{"formula": "hydrogen chloride (HCl)", "sg": "Fm-3m, cubic", "case": "under 1.5 GPa pressure", "xc": "hybrid DFT (HSE06)", "remark": "doubtful: it includes the strain energy of another functional's geometry", "relative enthalpy ΔH vs. the Pnma polymorph [meV/atom]": 1350}
{"formula": "CS2", "sg": "Pa-3", "case": "at 1.5 GPa", "xc": "r2SCAN+D4", "remark": "doubtful: it includes the strain energy of another functional's geometry", "relative enthalpy ΔH vs. the Pnma polymorph [meV/atom]": 6.41}